formula & system & method & remark & result \\
\hline
substitutional nitrogen (N_O) near the interface in an amorphous HfO2-on-InGa3Zn2O8 stack, both layers amorphous & d_int = 2.3 Å (in a-InGa3Zn2O8, from interface #1) & HISS & one site in one model; the glass itself may hold the carrier; includes a wider rearrangement of the stack; the same calculation in HSE06 missed its lab check & ε(0/-1) − E_VBM, a-InGa3Zn2O8 3.49 eV \\
O interstitial near the amorphous Al2O3/amorphous InGa3Zn2O8 interface & 0.2 Å from interface 1 in a-InGa3Zn2O8, bonded to 1 O for q = +2 and to 2 Ga + 2 Zn for q = -2 & DFT-r2SCAN & one site in one model; a metastable level in HSE06; the glass itself may hold the carrier; includes a wider rearrangement of the stack; its depth differs with its charge; the same calculation in HSE06 missed its lab check & ε(+1/-1) − E_VBM, a-InGa3Zn2O8 0.78 eV \\